Relaxed structures from a DFT study of Tl on Si's site at the perfect screw dislocation in Si (Fd-3m)

They can include metastable forms and reference structures, such as a clean host or a free molecule. Learned potentials proposed many of the starting structures, and made any amorphous part.

The defect in the dipole's cell (Si575Tl, net moment 1 μB), relaxed in r2SCAN:
576
Lattice="20.3435 -18.8596 1.9249 19.8426 18.8596 -1.9245 0 0 15.3992" pbc="T T T"
Si 28.892 9.813 -0.955
Si 13.285 8.963 -0.69
Si 26.658 9.069 -0.735
Si 13.28 6.608 -0.627
Si 15.503 9.775 -0.552
Si 24.411 13.01 -0.574
Si 17.763 5.878 -0.462
Si 24.442 5.922 -0.534
Si 19.982 6.684 -0.452
Si 19.973 9.04 -0.493
Si 22.195 9.845 -0.536
Si 15.501 12.134 -0.52
Si 22.188 12.203 -0.483
Si 17.72 12.935 -0.442
Si 17.791 3.523 -0.324
Si 17.698 15.291 -0.31
Si 19.91 16.105 -0.288
Si 13.568 -0.452 0.046
Si 15.732 0.364 -0.033
Si 39.073 0.389 0.017
Si 19.857 18.457 -0.037
Si 5.596 0.44 0.081
Si 24.645 -3.505 0.39
Si 13.502 -2.811 0.358
Si 28.772 0.544 0.405
Si 5.486 2.784 0.358
Si 34.533 3.478 0.401
Si 26.866 -2.701 0.531
Si 32.317 2.657 0.537
Si 11.317 -3.702 0.643
Si 7.718 3.507 0.608
Si 11.306 -6.021 0.719
Si 7.711 5.881 0.703
Si 29.148 -6.676 0.838
Si 30.018 6.671 0.849
Si 30.023 9.03 0.923
Si 9.055 -6.688 1.045
Si 9.926 6.648 1.049
Si 9.927 9.011 0.97
Si 31.371 -5.935 1.2
Si 27.755 3.686 1.246
Si 27.765 6.005 1.171
Si 12.165 9.744 1.198
Si 25.546 9.851 1.236
Si 31.366 -3.572 1.3
Si 12.204 2.677 1.348
Si 14.411 5.841 1.343
Si 25.544 12.215 1.3
Si 6.762 -2.665 1.379
Si 16.632 6.646 1.438
Si 23.324 6.707 1.401
Si 16.626 9.004 1.389
Si 23.318 9.064 1.372
Si 18.847 9.807 1.432
Si 14.383 12.907 1.4
Si 4.543 -3.487 1.501
Si 33.587 -2.807 1.542
Si 25.57 2.791 1.526
Si 14.426 3.484 1.49
Si 21.104 5.904 1.479
Si 18.838 12.162 1.477
Si 21.056 12.968 1.466
Si 10.285 -0.55 1.602
Si 18.914 2.737 1.634
Si 21.126 3.548 1.61
Si 21.027 15.321 1.608
Si 25.495 0.43 1.832
Si 33.522 -0.46 1.858
Si 16.777 -0.43 1.949
Si 23.33 -0.383 1.912
Si 2.202 0.417 1.911
Si 12.404 0.353 1.881
Si 18.983 0.386 1.895
Si 35.732 0.36 1.935
Si 6.677 -0.341 2.028
Si 19.163 -16.119 2.185
Si 21.372 -15.303 2.204
Si 21.276 -3.54 2.204
Si 16.829 -2.782 2.182
Si 23.486 -2.724 2.248
Si 21.351 -12.949 2.334
Si 19.088 -6.698 2.336
Si 21.306 -5.893 2.346
Si 14.617 -3.587 2.288
Si 35.665 2.706 2.274
Si 4.363 3.574 2.285
Si 16.887 -12.215 2.376
Si 23.569 -12.147 2.408
Si 16.877 -9.858 2.425
Si 23.567 -9.789 2.439
Si 19.098 -9.054 2.381
Si 14.63 -5.941 2.42
Si 14.665 -13.019 2.471
Si 25.791 -6.628 2.51
Si 10.153 -2.773 2.511
Si 12.414 -9.087 2.625
Si 25.786 -8.984 2.576
Si 12.416 -6.739 2.632
Si 28.04 -3.495 2.576
Si 31.155 3.49 2.572
Si 28.028 -5.864 2.699
Si 8.813 2.865 2.654
Si 31.153 5.853 2.703
Si 8.71 0.56 2.931
Si 28.772 0.587 2.882
Si 28.893 9.83 2.902
Si 7.934 -5.867 3.036
Si 11.06 5.845 3.042
Si 32.516 -6.769 3.12
Si 28.902 2.894 3.104
Si 26.657 6.728 3.15
Si 26.66 9.081 3.142
Si 7.945 -3.499 3.155
Si 30.249 -2.776 3.221
Si 11.062 3.48 3.182
Si 13.287 6.623 3.231
Si 13.284 8.981 3.168
Si 24.438 5.932 3.324
Si 15.506 9.778 3.301
Si 22.192 9.838 3.312
Si 15.499 12.135 3.337
Si 24.408 12.999 3.265
Si 24.452 3.577 3.447
Si 17.757 5.871 3.386
Si 19.977 6.678 3.394
Si 19.971 9.034 3.355
Si 22.186 12.195 3.364
Si 17.718 12.938 3.411
Si 34.714 -3.596 3.458
Si 3.394 -2.719 3.484
Si 15.564 2.699 3.473
Si 17.78 3.514 3.522
Si 17.693 15.294 3.549
Si 36.926 -2.787 3.56
Si 22.241 2.769 3.556
Si 19.905 16.106 3.569
Si 26.741 -0.341 3.723
Si 3.246 -0.379 3.824
Si 20.088 -0.403 3.849
Si 36.892 -0.434 3.806
Si 15.604 0.357 3.826
Si 22.272 0.418 3.817
Si 39.094 0.385 3.847
Si 19.843 18.457 3.837
Si 13.379 -0.458 3.929
Si 5.41 0.435 3.9
Si 32.506 0.358 3.876
Si 22.496 -16.093 4.103
Si 18.038 -15.342 4.144
Si 17.947 -3.569 4.122
Si 20.156 -2.754 4.097
Si 30.385 -0.552 4.139
Si 24.631 -3.489 4.236
Si 13.489 -2.802 4.207
Si 5.474 2.793 4.21
Si 18.011 -12.986 4.28
Si 24.689 -12.932 4.335
Si 20.23 -12.178 4.269
Si 20.221 -9.821 4.308
Si 22.443 -9.018 4.349
Si 15.753 -6.725 4.332
Si 22.436 -6.659 4.295
Si 17.971 -5.923 4.254
Si 34.525 3.489 4.258
Si 13.541 -12.238 4.44
Si 15.757 -9.081 4.366
Si 24.658 -5.852 4.39
Si 26.851 -2.669 4.354
Si 32.303 2.683 4.4
Si 26.911 -12.152 4.505
Si 13.539 -9.885 4.504
Si 26.911 -9.797 4.517
Si 11.257 -3.524 4.458
Si 7.659 3.682 4.494
Si 11.265 -5.899 4.556
Si 7.67 6.001 4.567
Si 29.147 -6.69 4.688
Si 30.018 6.658 4.692
Si 29.14 -9.048 4.764
Si 9.93 9.019 4.819
Si 30.02 9.02 4.767
Si 9.05 -6.667 4.903
Si 9.923 6.662 4.894
Si 31.399 -6.027 5.018
Si 27.794 5.914 5.032
Si 31.407 -3.705 5.091
Si 27.793 3.55 5.123
Si 12.162 9.762 5.063
Si 25.53 9.877 5.087
Si 6.772 -2.697 5.2
Si 12.214 2.648 5.227
Si 14.411 5.829 5.196
Si 16.628 8.999 5.24
Si 23.312 9.068 5.223
Si 25.53 12.229 5.155
Si 4.55 -3.504 5.339
Si 14.434 3.467 5.347
Si 21.097 5.909 5.33
Si 16.633 6.64 5.29
Si 23.315 6.712 5.253
Si 18.85 9.805 5.282
Si 18.843 12.162 5.326
Si 14.379 12.914 5.256
Si 21.063 12.971 5.315
Si 33.593 -2.814 5.386
Si 25.572 2.789 5.375
Si 8.691 0.531 5.453
Si 18.906 2.739 5.481
Si 21.118 3.554 5.459
Si 21.039 15.327 5.455
Si 25.64 0.439 5.644
Si 33.66 -0.455 5.712
Si 6.573 -0.373 5.734
Si 23.427 -0.375 5.747
Si 18.962 0.386 5.724
Si 16.774 -0.433 5.755
Si 2.204 0.414 5.809
Si 35.829 0.359 5.781
Si 12.3 0.323 5.876
Si 19.169 -16.124 6.031
Si 16.823 -2.783 6.023
Si 21.38 -15.314 6.05
Si 14.613 -3.592 6.133
Si 21.279 -3.533 6.055
Si 23.492 -2.718 6.103
Si 35.677 2.701 6.115
Si 4.36 3.572 6.141
Si 21.355 -12.959 6.182
Si 16.885 -12.211 6.228
Si 19.098 -9.05 6.232
Si 19.089 -6.695 6.189
Si 21.307 -5.889 6.196
Si 14.664 -13.013 6.329
Si 23.573 -12.157 6.257
Si 16.877 -9.854 6.277
Si 23.564 -9.801 6.287
Si 14.63 -5.946 6.26
Si 12.408 -9.086 6.446
Si 25.791 -9.02 6.419
Si 12.408 -6.729 6.433
Si 25.782 -6.658 6.352
Si 28.001 -3.51 6.393
Si 8.822 2.754 6.362
Si 31.125 3.484 6.437
Si 28.007 -5.877 6.54
Si 10.163 -2.882 6.505
Si 31.136 5.853 6.557
Si 30.361 -0.588 6.651
Si 28.891 9.819 6.746
Si 10.267 -0.577 6.782
Si 7.917 -5.862 6.895
Si 30.247 -2.897 6.929
Si 11.043 5.844 6.885
Si 32.507 -6.748 6.996
Si 7.915 -3.497 7.034
Si 28.9 2.787 7.046
Si 11.03 3.477 7.005
Si 26.648 6.741 6.959
Si 13.284 8.966 7.013
Si 26.654 9.086 6.969
Si 13.28 6.61 7.075
Si 15.503 9.774 7.149
Si 24.412 13.009 7.128
Si 17.765 5.877 7.24
Si 24.437 5.932 7.167
Si 19.974 9.04 7.209
Si 22.196 9.845 7.166
Si 15.501 12.132 7.185
Si 22.189 12.203 7.219
Si 34.7 -3.589 7.316
Si 3.414 -2.721 7.327
Si 15.582 2.705 7.333
Si 24.45 3.578 7.295
Si 19.983 6.684 7.25
Si 17.72 12.934 7.259
Si 36.915 -2.785 7.418
Si 22.237 2.77 7.4
Si 17.792 3.523 7.379
Si 17.697 15.289 7.393
Si 19.909 16.104 7.413
Si 32.387 0.321 7.581
Si 22.271 0.416 7.627
Si 13.569 -0.451 7.748
Si 3.374 -0.378 7.684
Si 20.069 -0.402 7.681
Si 26.62 -0.393 7.663
Si 36.884 -0.435 7.689
Si 15.734 0.364 7.67
Si 39.07 0.386 7.711
Si 19.849 18.456 7.662
Si 5.598 0.44 7.783
Si 20.151 -2.752 7.945
Si 28.723 0.551 7.87
Si 22.492 -16.093 7.963
Si 18.043 -15.339 7.988
Si 17.94 -3.563 7.97
Si 18.014 -12.985 8.126
Si 20.231 -12.181 8.113
Si 22.43 -6.669 8.144
Si 17.964 -5.92 8.104
Si 24.625 -3.515 8.082
Si 13.503 -2.81 8.059
Si 5.487 2.784 8.059
Si 34.525 3.472 8.094
Si 24.69 -12.933 8.194
Si 20.22 -9.826 8.155
Si 15.752 -9.08 8.216
Si 22.44 -9.025 8.196
Si 15.745 -6.723 8.183
Si 24.65 -5.873 8.235
Si 26.841 -2.716 8.218
Si 32.304 2.648 8.217
Si 13.526 -12.227 8.291
Si 11.318 -3.7 8.344
Si 7.718 3.508 8.308
Si 26.905 -12.134 8.403
Si 13.524 -9.863 8.351
Si 26.906 -9.785 8.394
Si 11.307 -6.018 8.419
Si 7.711 5.882 8.403
Si 29.141 -6.682 8.531
Si 30.019 6.676 8.547
Si 29.142 -9.044 8.614
Si 30.024 9.034 8.622
Si 9.055 -6.683 8.745
Si 9.926 6.651 8.749
Si 9.925 9.015 8.669
Si 31.364 -5.929 8.867
Si 27.755 3.701 8.934
Si 27.766 6.018 8.865
Si 12.159 9.763 8.894
Si 25.546 9.852 8.945
Si 31.348 -3.566 8.958
Si 12.204 2.678 9.049
Si 14.41 5.844 9.046
Si 25.545 12.215 9.005
Si 6.763 -2.666 9.08
Si 16.632 6.647 9.139
Si 23.325 6.708 9.106
Si 16.625 9.004 9.091
Si 23.319 9.066 9.075
Si 18.846 9.807 9.133
Si 14.375 12.918 9.097
Si 4.544 -3.488 9.203
Si 33.567 -2.799 9.243
Si 25.572 2.797 9.22
Si 14.425 3.486 9.191
Si 21.106 5.905 9.182
Si 18.837 12.163 9.178
Si 21.055 12.968 9.167
Si 10.285 -0.549 9.303
Si 18.917 2.737 9.337
Si 21.129 3.548 9.315
Si 21.027 15.322 9.308
Si 33.484 -0.446 9.523
Si 25.487 0.437 9.511
Si 23.322 -0.385 9.604
Si 2.197 0.415 9.611
Si 12.404 0.354 9.582
Si 18.986 0.387 9.604
Si 35.708 0.361 9.612
Si 16.78 -0.43 9.654
Si 6.677 -0.341 9.729
Si 19.161 -16.123 9.883
Si 21.37 -15.309 9.903
Si 21.276 -3.54 9.903
Si 16.831 -2.783 9.884
Si 23.487 -2.726 9.949
Si 21.346 -12.955 10.033
Si 19.087 -6.699 10.036
Si 21.305 -5.894 10.046
Si 14.619 -3.587 9.989
Si 35.659 2.71 9.97
Si 4.362 3.573 9.986
Si 16.882 -12.218 10.074
Si 23.562 -12.158 10.107
Si 16.875 -9.86 10.124
Si 23.555 -9.804 10.138
Si 19.097 -9.056 10.08
Si 14.632 -5.941 10.119
Si 14.659 -13.024 10.167
Si 25.766 -6.661 10.206
Si 27.986 -3.564 10.248
Si 10.153 -2.773 10.212
Si 12.415 -9.086 10.323
Si 25.772 -9.008 10.276
Si 12.417 -6.738 10.33
Si 28.688 0.603 10.31
Si 31.16 3.483 10.258
Si 27.993 -5.912 10.392
Si 8.813 2.867 10.355
Si 31.156 5.848 10.398
Si 8.71 0.561 10.632
Si 28.895 9.827 10.604
Si 7.935 -5.867 10.738
Si 11.059 5.849 10.742
Si 32.503 -6.743 10.811
Si 30.175 -2.9 10.849
Si 28.909 2.859 10.771
Si 26.665 9.07 10.847
Si 7.946 -3.498 10.856
Si 11.061 3.483 10.882
Si 13.284 6.634 10.929
Si 26.668 6.711 10.859
Si 13.278 8.996 10.866
Si 24.444 5.929 11.026
Si 15.503 9.784 10.999
Si 22.192 9.838 11.014
Si 15.495 12.141 11.032
Si 24.408 13 10.967
Si 24.463 3.574 11.149
Si 17.757 5.87 11.086
Si 19.977 6.678 11.096
Si 19.97 9.034 11.055
Si 22.186 12.196 11.065
Si 17.714 12.943 11.11
Si 34.703 -3.585 11.155
Si 3.393 -2.719 11.185
Si 15.565 2.699 11.173
Si 17.781 3.514 11.223
Si 17.69 15.3 11.244
Si 36.918 -2.782 11.257
Si 22.251 2.767 11.258
Si 19.903 16.109 11.267
Si 26.755 -0.353 11.375
Si 3.243 -0.379 11.524
Si 36.867 -0.429 11.497
Si 15.604 0.357 11.528
Si 22.297 0.416 11.526
Si 39.077 0.385 11.542
Si 19.834 18.459 11.533
Si 13.379 -0.459 11.629
Si 20.105 -0.401 11.555
Si 5.407 0.435 11.6
Si 32.63 0.471 11.566
Si 22.495 -16.095 11.803
Si 18.033 -15.342 11.839
Si 17.951 -3.567 11.823
Si 20.163 -2.753 11.8
Si 24.643 -3.489 11.933
Si 13.489 -2.803 11.907
Si 5.473 2.793 11.91
Si 18.01 -12.984 11.977
Si 24.687 -12.934 12.035
Si 20.23 -12.178 11.967
Si 20.221 -9.82 12.008
Si 22.443 -9.018 12.048
Si 15.755 -6.723 12.031
Si 22.437 -6.658 11.996
Si 17.974 -5.922 11.955
Si 26.868 -2.675 12.043
Tl 30.298 -0.492 11.999
Si 34.552 3.539 11.956
Si 13.544 -12.237 12.139
Si 15.759 -9.079 12.065
Si 24.66 -5.854 12.089
Si 32.347 2.744 12.098
Si 26.911 -12.153 12.207
Si 13.54 -9.885 12.201
Si 26.909 -9.799 12.218
Si 11.258 -3.526 12.158
Si 7.658 3.683 12.195
Si 11.266 -5.901 12.256
Si 7.671 6.002 12.269
Si 29.142 -6.689 12.387
Si 30.025 6.646 12.392
Si 29.139 -9.047 12.465
Si 9.93 9.023 12.521
Si 30.022 9.011 12.467
Si 9.051 -6.669 12.604
Si 9.923 6.665 12.595
Si 31.392 -6.01 12.722
Si 27.813 5.867 12.732
Si 31.382 -3.68 12.782
Si 27.824 3.485 12.835
Si 12.16 9.773 12.767
Si 25.532 9.871 12.788
Si 6.772 -2.697 12.9
Si 12.214 2.648 12.925
Si 14.41 5.832 12.892
Si 16.626 9.002 12.937
Si 23.314 9.065 12.924
Si 25.531 12.225 12.855
Si 4.55 -3.503 13.04
Si 14.433 3.469 13.044
Si 21.099 5.906 13.029
Si 16.631 6.642 12.988
Si 23.318 6.707 12.954
Si 18.848 9.807 12.98
Si 18.841 12.165 13.023
Si 14.378 12.921 12.952
Si 21.062 12.972 13.014
Si 33.575 -2.794 13.074
Si 25.587 2.78 13.076
Si 8.69 0.531 13.152
Si 18.909 2.737 13.181
Si 21.121 3.551 13.158
Si 21.038 15.329 13.153
Si 25.711 0.437 13.345
Si 6.572 -0.373 13.433
Si 33.66 -0.435 13.421
Si 18.968 0.386 13.425
Si 16.779 -0.434 13.454
Si 23.478 -0.376 13.451
Si 2.197 0.415 13.507
Si 35.831 0.364 13.492
Si 12.299 0.323 13.575
Si 19.164 -16.123 13.728
Si 21.376 -15.314 13.749
Si 16.824 -2.784 13.723
Si 14.613 -3.594 13.833
Si 21.292 -3.527 13.757
Si 23.51 -2.717 13.805
Si 35.678 2.709 13.815
Si 4.358 3.573 13.84
Si 21.354 -12.958 13.881
Si 16.902 -12.188 13.927
Si 19.107 -9.04 13.933
Si 19.096 -6.686 13.89
Si 21.315 -5.882 13.898
Si 14.686 -12.977 14.032
Si 23.573 -12.155 13.957
Si 16.888 -9.837 13.976
Si 23.566 -9.799 13.988
Si 14.63 -5.948 13.96
Si 12.408 -9.09 14.146
Si 25.792 -9.017 14.12
Si 12.408 -6.733 14.133
Si 25.788 -6.654 14.054
Si 28.015 -3.503 14.099
Si 8.822 2.753 14.061
Si 31.14 3.477 14.146
Si 28.013 -5.87 14.243
Si 10.162 -2.883 14.204
Si 31.144 5.848 14.261
Si 10.266 -0.578 14.481
Si 7.918 -5.864 14.595
Si 30.39 -0.606 14.647
Si 11.043 5.844 14.584
Si 32.503 -6.731 14.704
Si 7.915 -3.498 14.734
Si 30.26 -2.915 14.679
Si 11.03 3.477 14.704
Si 26.658 6.718 14.654
Si 28.931 2.737 14.791
Si 34.698 -3.58 14.999
Si 3.413 -2.719 15.026
Si 15.581 2.705 15.029
Si 24.455 3.566 14.994
Si 36.914 -2.779 15.115
Si 22.241 2.765 15.098
Si 32.438 0.327 15.342
Si 22.292 0.412 15.324
Si 3.372 -0.376 15.381
Si 20.083 -0.402 15.377
Si 26.678 -0.377 15.406
Si 36.888 -0.43 15.397
Si 20.155 -2.752 15.644
Si 22.489 -16.091 15.662
Si 18.045 -15.334 15.689
Si 17.943 -3.562 15.669
Si 18.018 -12.98 15.826
Si 20.236 -12.176 15.814
Si 22.438 -6.662 15.846
Si 17.966 -5.918 15.804
Si 24.69 -12.931 15.894
Si 20.225 -9.821 15.856
Si 15.754 -9.077 15.917
Si 22.446 -9.019 15.897
Si 15.746 -6.721 15.884
Si 24.661 -5.863 15.937
Si 13.532 -12.223 15.995
Si 26.905 -12.131 16.104
Si 13.526 -9.86 16.053
Si 26.909 -9.781 16.095
Si 29.144 -9.039 16.317
